{"compound": "GaAl3PAs3", "space_group": "Amm2", "system": "-3% biaxial strain in the (001) plane", "method": "PBEsol", "lowest zone-centre optic mode frequency (negative when imaginary) [cm⁻¹]": 59.97, "lattice thermal conductivity (κxx + κyy + κzz)/3 at room temperature [W/(m·K)]": 35.43, "direction-averaged lattice contribution to the thermal conductivity at room temperature with every element isotopically pure [W/(m·K)]": 35.83}
{"compound": "HfZrGe2As2", "space_group": "P4mm", "method": "WC", "DOS within ~0.2 eV of EF [states/eV per atom]": 0.347}
{"compound": "SiSeS", "space_group": "P21", "method": "rVV10", "mean atomic volume [A^3/atom]": 25.1}
{"compound": "Mg4MnSe2Te3", "space_group": "Imm2", "method": "r2SCAN", "remark": "not the ground state", "lowest zone-centre optic mode frequency (negative when imaginary) [cm⁻¹]": 39.76}
{"compound": "TaV5", "space_group": "Cmmm", "system": "at the lattice parameters of TaW5", "method": "HSE06", "DOS within ~0.2 eV of EF [states/eV per atom]": 1.385}
{"compound": "BaCaAs2", "space_group": "P-6m2", "system": "uniaxial strain ε = +1% along [1-100]", "method": "PET-OMat-S+D3(BJ) (machine-learned potential)", "mean atomic volume [A^3/atom]": 30.9}
{"compound": "BaAgO4", "space_group": "P-1", "method": "PBEsol", "remark": "doubtful: it relaxed to a cell whose proportions differ from the given one's by over 8%", "lowest zone-centre optic mode frequency (negative when imaginary) [cm⁻¹]": 64.01}
{"compound": "In3Al2P2Sb3", "space_group": "R3m", "system": "uniaxial strain ε = +3% along [1-100]", "method": "PET-OMat-S (machine-learned potential)", "lowest zone-centre optic mode frequency (negative when imaginary) [cm⁻¹]": 25.34}
{"compound": "Al3BNP3", "space_group": "Cm", "system": "at a pressure of 4 GPa", "method": "MACE-MPA-0 (machine-learned potential)", "mean atomic volume [A^3/atom]": 15.1}
{"compound": "GePb2SiC3Sn", "space_group": "P1", "method": "HSE06", "directional harmonic mean hole mass ⟨1/mh*⟩⁻¹ [m0]": 0.230, "mixing enthalpy with respect to Cm GeSi3C3Sn and Cm GePb3C3Sn [meV atom⁻¹]": -2.395}
{"compound": "YCd2NbO6", "space_group": "R3", "method": "PBEsol", "directional harmonic mean hole mass ⟨1/mh*⟩⁻¹ [m0]": 2.248, "Hill shear modulus [GPa]": 57.76, "modulus of elasticity (Hill average) [GPa]": 154.2, "elastic modulus C11 [GPa]": 262.6, "elastic modulus C12 [GPa]": 140.2}
{"compound": "GaAl4As4Sb", "space_group": "I-4m2", "method": "PBEsol", "lowest zone-centre optic mode frequency (negative when imaginary) [cm⁻¹]": 55.49}